formula  space group  system  theory  result
rhombohedral MnO₃Tc  R3̄  element: Tc  PBEsol+U+V (U and V by linear response)  band gap by PBEsol+U+V 2.98 eV
Cu3FePdO8  Cm  -  r²SCAN  formation energy -0.71 eV per atom